Computed values

When a neutral Rh-on-Y antisite in Y2RhGa6 (P-3) (27-atom cell) is calculated with r2SCAN meta-GGA, the mean radial displacement of the defect's first coordination shell (positive outward) is -0.028 Å and the largest displacement magnitude among host-lattice atoms is 0.291 Å.
When a neutral Ti vacancy defect (Vac(Ti)) in W5Ta2Ti (I4/mmm) (32-atom simulation cell) is calculated with r2SCAN meta-GGA, the mean radial displacement of the defect's first coordination shell (positive outward) is -0.078 Å and the largest displacement magnitude among host-lattice atoms is 0.078 Å.
We ran r2SCAN+D3(BJ) on a neutral Se vacancy defect (Vac(Se)) (site 1 of 3) in ordered InSe0.75S0.25 (P-3m1) (48-atom simulation cell) and found that its mean radial displacement of the defect's first coordination shell (positive outward) is -0.376 Å and its largest displacement magnitude among host-lattice atoms is 0.378 Å.
We ran r2SCAN meta-GGA on a neutral Sb vacancy defect (Vac(Sb)) (site 2 of 2) in Ga7P3As2Sb2 (P1) (28-atom simulation cell) and found that its mean radial displacement of the defect's first coordination shell (positive outward) is -0.246 Å and its largest displacement magnitude among host-lattice atoms is 0.746 Å.
We ran GGA-PBEsol on a neutral Tl vacancy defect (Vac(Tl)) in TlPr3 (Pm-3m) (32-atom simulation cell) and found that its mean radial displacement of the defect's first coordination shell (positive outward) is -0.047 Å and its largest displacement magnitude among host-lattice atoms is 0.047 Å.
We ran r2SCAN meta-GGA on a neutral Pd vacancy (site 2 of 3) in Pd3NiSi4 (Pm) (32-atom cell) and found that its mean radial displacement of the defect's first coordination shell (positive outward) is -0.071 Å and its largest displacement magnitude among host-lattice atoms is 0.178 Å.
We ran r2SCAN meta-GGA on a neutral Mo-on-Ta antisite defect (Mo(Ta)) (next to 4 Mo and 4 Nb) in Mo3NbTa4 (Pmmm) (32-atom simulation cell) and found that its mean radial displacement of the defect's first coordination shell (positive outward) is -0.039 Å and its largest displacement magnitude among host-lattice atoms is 0.059 Å.
When a neutral Rb-on-Sr antisite defect (Rb(Sr)) in CaSrRb2As2 (P-4m2) (24-atom simulation cell) is calculated with r2SCAN meta-GGA, the mean radial displacement of the defect's first coordination shell (positive outward) is 0.172 Å and the largest displacement magnitude among host-lattice atoms is 0.173 Å.